DFT results

Zn3Hg2CdS6 (Pmm2, #25) was studied in Stillinger-Weber (force field), where its volume equals 22.3 Å³ per atom.